DFT results

DFT-PBEsol predicts that ZrHfSiGe in Pmmm has a density of states N(E) averaged over approximately EF ± 0.2 eV of 0.435 states/eV per atom and a mean Fermi speed of 4.184 10⁵ m/s.

DFT-r2SCAN predicts that Cd6Mg2S5Se3 in P3m1 has a formation enthalpy of -1.0 eV per atom.